Task: estimate the r2SCAN result for the oxygen-nitrogen pair (Oᵢ–Nᵢ) in 4H-silicon carbide (4H polytype, charge -1, on the C site with 4 Si at 1.88 to 1.90 Å) (remark: such values missed their lab check).
Answer: initial-state C 1s binding-energy shift from the perfect crystal (one atom 0.9 Å from the defect's centre) 1.32 eV, initial-state Si 2p binding-energy shift from the perfect crystal (one atom 1.4 Å from the defect's centre) -0.50 eV, initial-state Si 2p binding-energy shift from the perfect crystal (one atom 2.3 Å from the defect's centre) -0.74 eV, initial-state Si 2p binding-energy shift from the perfect crystal (one atom 2.4 Å from the defect's centre) -0.73 eV, initial-state C 1s binding-energy shift from the perfect crystal (mean over 2 atoms 2.5 Å from the defect's centre) -0.97 eV and initial-state Si 2p binding-energy shift from the perfect crystal (one atom 2.7 Å from the defect's centre) -0.44 eV

Task: estimate the r2SCAN result for interstitial C next to interstitial H in C (space group Fd-3m) (charge -1) (remark: such values missed their lab check).
Answer: initial-state C 1s binding-energy shift from the perfect crystal (one atom 0.5 Å from the defect's centre) -4.16 eV, initial-state C 1s binding-energy shift from the perfect crystal (one atom 1.5 Å from the defect's centre) -5.79 eV, initial-state C 1s binding-energy shift from the perfect crystal (mean over 2 atoms 1.6 Å from the defect's centre) -1.67 eV, initial-state C 1s binding-energy shift from the perfect crystal (mean over 2 atoms 1.9 Å from the defect's centre) -0.81 eV, initial-state C 1s binding-energy shift from the perfect crystal (one atom 2.0 Å from the defect's centre, the lower in value of 2 sorts there) -1.86 eV and initial-state C 1s binding-energy shift from the perfect crystal (one atom 2.0 Å from the defect's centre, the higher in value of 2 sorts there) -0.51 eV